DFT results

* zirconium tin selenide (ZrSnSe4), 2D sheet, on the lattice of ZrSnS4: DFT-LDA work function φ 5.71 eV
* HfBiCl, sheet: DFT (PBE) work function φ 3.87 eV
* NbSSe, sheet, +1.5% biaxial strain in its plane: DFT-LDA (remark: doubtful) work function φ 5.95 eV
* Nb2S3Se, 2D sheet, +1.2% biaxial strain in its plane: DFT (PBEsol) (remark: doubtful) work function φ 6.03 eV
* Pt2STe, sheet, +0.5% uniaxial strain along a shortest lattice vector: DFT (PBEsol) (remark: doubtful) work function φ 4.62 eV
* Pd2SeTe, 2D sheet: r2SCAN meta-GGA (remark: doubtful) work function φ 4.83 eV
* carbon, 2D sheet, +1% uniaxial strain in its plane, at right angles to a shortest lattice vector: DFT (PBE) work function φ 4.45 eV
* MoNbSe2Te2, 2D sheet, +3% biaxial strain in its plane: DFT (PBE) (remark: doubtful) work function φ 4.94 eV
* ZnSnSeTe, 2D sheet: rev-vdW-DF2 (remark: doubtful) work function φ 4.99 eV
* HfMoTe4, sheet: DFT (PBE) work function φ 5.18 eV
* CrTaSe4, sheet, +1.6% uniaxial strain along a shortest lattice vector, other dimensions held: optB88-vdW work function φ 5.40 eV
* nickel(II) oxide, 2D sheet, -1.5% biaxial strain in its plane: DFT (PBEsol) work function φ 4.86 eV
* V2GeO2, 2D sheet: BLYP (remark: doubtful) work function φ 4.82 eV
* VWSe4, sheet, +2% biaxial strain in its plane: DFT-LDA work function φ 5.65 eV
* PtMoSe2Te2, 2D sheet: DFT-LDA (remark: doubtful) work function φ 4.73 eV
* HfZrTe2Se2, sheet: DFT (PBEsol) work function φ 4.89 eV
* HfSTe, 2D sheet: DFT-LDA (remark: doubtful) work function φ 4.89 eV
* TiSeTe, sheet: DFT-LDA (remark: doubtful) work function φ 5.19 eV
* Ga2Te2S, 2D sheet, on the lattice of In2Te2S: DFT (PBE) work function φ 5.42 eV
* chromium ditelluride, 2D sheet, +1.6% uniaxial strain along a shortest lattice vector: r2SCAN meta-GGA work function φ 5.47 eV
* TiSnSe4, sheet: DFT (PBE) work function φ 5.91 eV
* zirconium titanium selenide (ZrTiSe4), 2D sheet: DFT (PBE) work function φ 5.30 eV
* tungsten molybdenum telluride (WMoTe4), 2D sheet: DFT (PBEsol) work function φ 4.47 eV
* ReSSe, sheet: PW91 (remark: doubtful) work function φ 4.34 eV